- cubic copper (Cu) (space group Fm-3m), cleavage along a (111) plane doped with Sn at Cu sites, Sn coverage 9.04 atoms nm⁻² or 1 per 2 primitive 1×1 cells, no net cell charge, cleavage through a 2.06 Å interlayer gap: r2SCAN (remark: not checked against measurements; the guests by themselves already part the crystal) change in the rigid work of separation per Sn atom (from the pure crystal's) -1.25 eV, peak traction (in rigid separation) 8.81 GPa, relative change in the peak traction (from the pure crystal's) -60.4 %